Relaxed structures from a DFT study of SiHCl3 adsorbed on Si-terminated tetragonal WSi2(112) precovered with 6.4 Br per nm²

They can include metastable forms and reference structures, such as a clean host or a free molecule. Learned potentials proposed many of the starting structures, and made any amorphous part.

A slab (Br8Cl3HSi61W24), relaxed in rev-vdW-DF2 with the first 48 atoms held:
97
Lattice="12.8777 0 0 -3.2607 9.6582 0 0 0 27.5" pbc="T T F"
Si 3.079 3.092 6
Si 9.518 3.092 6
Si -0.154 6.311 6
Si 6.285 6.311 6
Si 3.051 9.531 6
Si 9.49 9.531 6
Si 5.51 2.3 6.67
Si 11.949 2.3 6.67
Si 2.276 5.519 6.67
Si 8.715 5.519 6.67
Si -0.957 8.739 6.67
Si 5.482 8.739 6.67
W 1.479 1.485 7.322
W 7.918 1.485 7.322
W 4.685 4.705 7.322
W 11.124 4.705 7.322
W 1.451 7.924 7.322
W 7.89 7.924 7.322
Si 3.887 0.671 7.973
Si 10.326 0.671 7.973
Si 0.654 3.89 7.973
Si 7.093 3.89 7.973
Si 3.86 7.109 7.973
Si 10.299 7.109 7.973
Si 3.085 3.098 8.643
Si 9.524 3.098 8.643
Si -0.148 6.317 8.643
Si 6.29 6.317 8.643
Si 3.057 9.537 8.643
Si 9.496 9.537 8.643
W 5.493 2.283 9.294
W 11.932 2.283 9.294
W 2.26 5.503 9.294
W 8.699 5.503 9.294
W -0.973 8.722 9.294
W 5.465 8.722 9.294
Si 1.462 1.468 9.946
Si 7.901 1.468 9.946
Si 4.668 4.688 9.946
Si 11.107 4.688 9.946
Si 1.435 7.907 9.946
Si 7.874 7.907 9.946
Si 3.893 0.676 10.616
Si 10.332 0.676 10.616
Si 0.66 3.896 10.616
Si 7.099 3.896 10.616
Si 3.866 7.115 10.616
Si 10.304 7.115 10.616
W 3.065 3.091 11.27
W 9.524 3.077 11.28
W -0.152 6.299 11.271
W 6.3 6.321 11.263
W 3.066 9.534 11.252
W 9.479 9.54 11.258
Si 5.529 2.29 11.867
Si 11.874 2.345 11.899
Si 2.262 5.504 11.878
Si 8.734 5.521 11.891
Si -0.993 8.736 11.908
Si 5.479 8.736 11.883
Si 1.615 1.419 12.612
Si 7.902 7.944 12.629
Si 7.898 1.445 12.759
Si 4.667 4.677 12.775
Si 11.123 4.691 12.831
Si 1.445 7.89 12.763
W 3.959 0.683 13.14
W 7.09 3.91 13.116
W 3.876 7.109 13.117
W 0.712 3.947 13.238
W 10.31 7.147 13.191
W 10.339 0.608 13.272
Si 3.128 3.033 13.873
Si 9.389 3.284 13.866
Si -0.157 6.276 13.862
Si 6.283 6.259 13.851
Si 3.053 9.472 13.859
Si -0.227 1.567 14.022
Si 5.616 2.32 14.485
Si 2.548 5.468 14.485
Si 8.681 5.627 14.535
Si -0.593 8.598 14.511
Si 5.509 8.576 14.503
Si 9.154 8.956 14.571
Br 9.795 1.848 15.666
Br 0.163 3.129 15.794
Br 5.617 2.286 16.742
Br 2.55 5.496 16.741
Br 5.22 8.473 16.749
Br 8.592 5.292 16.776
Br -0.353 8.599 16.759
Br 8.88 8.961 16.818
H -0.975 5.562 17.556
Si -1.15 5.195 18.974
Cl 11.03 3.269 19.096
Cl 0.646 5.306 19.947
Cl 10.406 6.466 19.875

A slab (Br8Cl3HSi61W24), relaxed in rev-vdW-DF2 with the first 48 atoms held:
97
Lattice="12.8777 0 0 -3.2607 9.6582 0 0 0 27.5" pbc="T T F"
Si 3.079 3.092 6
Si 9.518 3.092 6
Si -0.154 6.311 6
Si 6.285 6.311 6
Si 3.051 9.531 6
Si 9.49 9.531 6
Si 5.51 2.3 6.67
Si 11.949 2.3 6.67
Si 2.276 5.519 6.67
Si 8.715 5.519 6.67
Si -0.957 8.739 6.67
Si 5.482 8.739 6.67
W 1.479 1.485 7.322
W 7.918 1.485 7.322
W 4.685 4.705 7.322
W 11.124 4.705 7.322
W 1.451 7.924 7.322
W 7.89 7.924 7.322
Si 3.887 0.671 7.973
Si 10.326 0.671 7.973
Si 0.654 3.89 7.973
Si 7.093 3.89 7.973
Si 3.86 7.109 7.973
Si 10.299 7.109 7.973
Si 3.085 3.098 8.643
Si 9.524 3.098 8.643
Si -0.148 6.317 8.643
Si 6.29 6.317 8.643
Si 3.057 9.537 8.643
Si 9.496 9.537 8.643
W 5.493 2.283 9.294
W 11.932 2.283 9.294
W 2.26 5.503 9.294
W 8.699 5.503 9.294
W -0.973 8.722 9.294
W 5.465 8.722 9.294
Si 1.462 1.468 9.946
Si 7.901 1.468 9.946
Si 4.668 4.688 9.946
Si 11.107 4.688 9.946
Si 1.435 7.907 9.946
Si 7.874 7.907 9.946
Si 3.893 0.676 10.616
Si 10.332 0.676 10.616
Si 0.66 3.896 10.616
Si 7.099 3.896 10.616
Si 3.866 7.115 10.616
Si 10.304 7.115 10.616
W 3.084 3.077 11.277
W 9.504 3.09 11.272
W -0.139 6.321 11.264
W 6.288 6.3 11.263
W 3.04 9.541 11.259
W 9.504 9.533 11.254
Si 5.436 2.344 11.896
Si 11.968 2.291 11.868
Si 2.294 5.521 11.892
Si 8.703 5.505 11.878
Si -0.961 8.735 11.884
Si 5.448 8.736 11.907
Si 8.052 1.419 12.617
Si 1.465 7.944 12.632
Si 1.459 1.442 12.759
Si 4.68 4.691 12.822
Si 11.106 4.676 12.78
Si 7.883 7.889 12.763
W 10.397 0.682 13.144
W 0.655 3.909 13.119
W 10.314 7.108 13.119
W 7.149 3.95 13.232
W 3.874 7.148 13.187
W 3.899 0.608 13.275
Si 6.28 6.274 13.847
Si 9.564 3.031 13.876
Si 2.956 3.268 13.865
Si -0.148 6.253 13.854
Si 9.495 9.468 13.861
Si 6.203 1.58 14.025
Si 12.065 2.309 14.484
Si 8.988 5.461 14.488
Si 2.282 5.606 14.54
Si -0.912 8.555 14.504
Si 5.86 8.585 14.511
Si 2.728 8.966 14.568
Br 3.329 1.828 15.674
Br 6.531 3.183 15.771
Br 12.061 2.283 16.746
Br 8.997 5.467 16.748
Br -1.194 8.443 16.75
Br 2.28 5.299 16.784
Br 6.114 8.45 16.752
Br 2.477 8.996 16.822
H 8.748 1.839 17.681
Si 8.472 2.042 19.116
Cl 6.607 2.865 19.349
Cl 9.867 3.302 19.92
Cl 8.531 0.251 20.101

A slab (Br8Cl3HSi61W24), relaxed in rev-vdW-DF2 with the first 48 atoms held:
97
Lattice="12.8777 0 0 -3.2607 9.6582 0 0 0 27.5" pbc="T T F"
Si 3.079 3.092 6
Si 9.518 3.092 6
Si -0.154 6.311 6
Si 6.285 6.311 6
Si 3.051 9.531 6
Si 9.49 9.531 6
Si 5.51 2.3 6.67
Si 11.949 2.3 6.67
Si 2.276 5.519 6.67
Si 8.715 5.519 6.67
Si -0.957 8.739 6.67
Si 5.482 8.739 6.67
W 1.479 1.485 7.322
W 7.918 1.485 7.322
W 4.685 4.705 7.322
W 11.124 4.705 7.322
W 1.451 7.924 7.322
W 7.89 7.924 7.322
Si 3.887 0.671 7.973
Si 10.326 0.671 7.973
Si 0.654 3.89 7.973
Si 7.093 3.89 7.973
Si 3.86 7.109 7.973
Si 10.299 7.109 7.973
Si 3.085 3.098 8.643
Si 9.524 3.098 8.643
Si -0.148 6.317 8.643
Si 6.29 6.317 8.643
Si 3.057 9.537 8.643
Si 9.496 9.537 8.643
W 5.493 2.283 9.294
W 11.932 2.283 9.294
W 2.26 5.503 9.294
W 8.699 5.503 9.294
W -0.973 8.722 9.294
W 5.465 8.722 9.294
Si 1.462 1.468 9.946
Si 7.901 1.468 9.946
Si 4.668 4.688 9.946
Si 11.107 4.688 9.946
Si 1.435 7.907 9.946
Si 7.874 7.907 9.946
Si 3.893 0.676 10.616
Si 10.332 0.676 10.616
Si 0.66 3.896 10.616
Si 7.099 3.896 10.616
Si 3.866 7.115 10.616
Si 10.304 7.115 10.616
W 3.084 3.077 11.279
W 9.504 3.09 11.27
W -0.139 6.321 11.264
W 6.287 6.3 11.27
W 3.04 9.54 11.258
W 9.505 9.533 11.253
Si 5.436 2.345 11.899
Si 11.968 2.291 11.867
Si 2.295 5.521 11.892
Si 8.701 5.505 11.879
Si -0.961 8.735 11.883
Si 5.447 8.736 11.908
Si 8.053 1.419 12.613
Si 1.464 7.944 12.628
Si 1.459 1.444 12.759
Si 4.684 4.692 12.829
Si 11.106 4.677 12.776
Si 7.883 7.89 12.764
W 10.398 0.683 13.141
W 0.652 3.909 13.117
W 10.315 7.109 13.118
W 7.15 3.948 13.235
W 3.871 7.148 13.19
W 3.9 0.607 13.272
Si 9.566 3.033 13.873
Si 2.953 3.282 13.863
Si -0.153 6.257 13.853
Si 6.281 6.276 13.861
Si 9.493 9.471 13.859
Si 6.211 1.57 14.023
Si 12.057 2.317 14.484
Si 8.988 5.466 14.489
Si 2.256 5.619 14.539
Si -0.925 8.569 14.502
Si 5.845 8.598 14.511
Si 2.715 8.957 14.568
Br 3.346 1.839 15.666
Br 6.596 3.137 15.785
Br 12.056 2.283 16.743
Br 9.002 5.478 16.746
Br -1.22 8.469 16.749
Br 2.204 5.295 16.784
Br 6.077 8.575 16.758
Br 2.436 8.969 16.815
H 4.042 2.906 18.558
Cl 5.585 5.347 18.75
Cl 6.747 2.277 19.364
Si 5.092 3.481 19.424
Cl 4.401 3.602 21.341

A slab (Br8Cl3HSi61W24), relaxed in rev-vdW-DF2 with the first 48 atoms held:
97
Lattice="12.8777 0 0 -3.2607 9.6582 0 0 0 27.5" pbc="T T F"
Si 3.079 3.092 6
Si 9.518 3.092 6
Si -0.154 6.311 6
Si 6.285 6.311 6
Si 3.051 9.531 6
Si 9.49 9.531 6
Si 5.51 2.3 6.67
Si 11.949 2.3 6.67
Si 2.276 5.519 6.67
Si 8.715 5.519 6.67
Si -0.957 8.739 6.67
Si 5.482 8.739 6.67
W 1.479 1.485 7.322
W 7.918 1.485 7.322
W 4.685 4.705 7.322
W 11.124 4.705 7.322
W 1.451 7.924 7.322
W 7.89 7.924 7.322
Si 3.887 0.671 7.973
Si 10.326 0.671 7.973
Si 0.654 3.89 7.973
Si 7.093 3.89 7.973
Si 3.86 7.109 7.973
Si 10.299 7.109 7.973
Si 3.085 3.098 8.643
Si 9.524 3.098 8.643
Si -0.148 6.317 8.643
Si 6.29 6.317 8.643
Si 3.057 9.537 8.643
Si 9.496 9.537 8.643
W 5.493 2.283 9.294
W 11.932 2.283 9.294
W 2.26 5.503 9.294
W 8.699 5.503 9.294
W -0.973 8.722 9.294
W 5.465 8.722 9.294
Si 1.462 1.468 9.946
Si 7.901 1.468 9.946
Si 4.668 4.688 9.946
Si 11.107 4.688 9.946
Si 1.435 7.907 9.946
Si 7.874 7.907 9.946
Si 3.893 0.676 10.616
Si 10.332 0.676 10.616
Si 0.66 3.896 10.616
Si 7.099 3.896 10.616
Si 3.866 7.115 10.616
Si 10.304 7.115 10.616
W 3.083 3.08 11.267
W 9.534 3.101 11.268
W -0.166 6.322 11.258
W 6.298 6.314 11.251
W 3.037 9.529 11.272
W 9.496 9.516 11.275
Si 5.495 2.284 11.878
Si 11.966 2.301 11.89
Si 2.242 5.518 11.907
Si 8.711 5.515 11.883
Si 5.501 8.731 11.868
Si -1.029 8.782 11.899
Si 11.136 4.726 12.629
Si 1.584 7.858 12.617
Si 1.475 1.472 12.829
Si 7.902 1.459 12.782
Si 4.676 4.67 12.762
Si 7.868 7.881 12.759
W 10.328 0.689 13.121
W 7.107 3.889 13.117
W 3.93 7.121 13.141
W 3.942 0.729 13.238
W 0.667 3.93 13.183
W 10.31 7.048 13.272
Si 12.629 0.041 13.858
Si 9.525 3.038 13.862
Si 3.073 3.059 13.856
Si 6.283 6.25 13.856
Si 3.099 9.473 13.876
Si -0.259 8.01 14.031
Si 5.767 2.256 14.486
Si 11.969 2.377 14.533
Si 2.634 5.38 14.512
Si 8.74 5.351 14.5
Si 5.594 8.749 14.483
Si -0.493 5.735 14.565
Br 9.757 8.275 15.67
Br 0.113 9.583 15.796
Br 5.766 2.287 16.744
Br 8.404 5.294 16.744
Br 5.601 8.688 16.742
Br 12.071 2.043 16.775
Br 2.847 5.327 16.757
Br -0.808 5.712 16.804
H 8.993 2.201 17.847
Si 9.159 2.248 19.31
Cl 10.205 3.922 19.85
Cl 10.18 0.593 19.951
Cl 7.318 2.29 20.204

A slab (Br8Si60W24), relaxed in rev-vdW-DF2 with the first 48 atoms held:
92
Lattice="12.8777 0 0 -3.2607 9.6582 0 0 0 27.5" pbc="T T F"
Si 3.079 3.092 6
Si 9.518 3.092 6
Si -0.154 6.311 6
Si 6.285 6.311 6
Si 3.051 9.531 6
Si 9.49 9.531 6
Si 5.51 2.3 6.67
Si 11.949 2.3 6.67
Si 2.276 5.519 6.67
Si 8.715 5.519 6.67
Si -0.957 8.739 6.67
Si 5.482 8.739 6.67
W 1.479 1.485 7.322
W 7.918 1.485 7.322
W 4.685 4.705 7.322
W 11.124 4.705 7.322
W 1.451 7.924 7.322
W 7.89 7.924 7.322
Si 3.887 0.671 7.973
Si 10.326 0.671 7.973
Si 0.654 3.89 7.973
Si 7.093 3.89 7.973
Si 3.86 7.109 7.973
Si 10.299 7.109 7.973
Si 3.085 3.098 8.643
Si 9.524 3.098 8.643
Si -0.148 6.317 8.643
Si 6.29 6.317 8.643
Si 3.057 9.537 8.643
Si 9.496 9.537 8.643
W 5.493 2.283 9.294
W 11.932 2.283 9.294
W 2.26 5.503 9.294
W 8.699 5.503 9.294
W -0.973 8.722 9.294
W 5.465 8.722 9.294
Si 1.462 1.468 9.946
Si 7.901 1.468 9.946
Si 4.668 4.688 9.946
Si 11.107 4.688 9.946
Si 1.435 7.907 9.946
Si 7.874 7.907 9.946
Si 3.893 0.676 10.616
Si 10.332 0.676 10.616
Si 0.66 3.896 10.616
Si 7.099 3.896 10.616
Si 3.866 7.115 10.616
Si 10.304 7.115 10.616
W 3.065 3.091 11.271
W 9.523 3.077 11.278
W -0.151 6.299 11.268
W 6.3 6.321 11.264
W 3.065 9.534 11.252
W 9.479 9.541 11.258
Si 5.528 2.291 11.868
Si 11.875 2.344 11.899
Si 2.263 5.504 11.878
Si 8.733 5.521 11.892
Si -0.991 8.737 11.907
Si 5.478 8.735 11.883
Si 1.612 1.419 12.617
Si 7.903 7.944 12.629
Si 7.897 1.443 12.759
Si 4.668 4.677 12.777
Si 11.122 4.691 12.829
Si 1.444 7.889 12.765
W 3.958 0.682 13.142
W 7.092 3.909 13.118
W 3.875 7.108 13.118
W 0.711 3.948 13.238
W 10.312 7.148 13.186
W 10.338 0.608 13.272
Si 3.127 3.034 13.875
Si 9.392 3.273 13.863
Si -0.158 6.277 13.856
Si 6.289 6.256 13.855
Si 3.054 9.47 13.859
Si -0.231 1.577 14.03
Si 5.623 2.312 14.483
Si 2.538 5.475 14.487
Si 8.712 5.611 14.538
Si -0.594 8.595 14.512
Si 5.516 8.566 14.501
Si 9.163 8.961 14.562
Br 9.781 1.837 15.667
Br 0.139 3.147 15.796
Br 5.622 2.282 16.742
Br 2.545 5.498 16.746
Br 5.217 8.464 16.746
Br 8.713 5.286 16.782
Br -0.365 8.536 16.758
Br 8.873 8.963 16.808
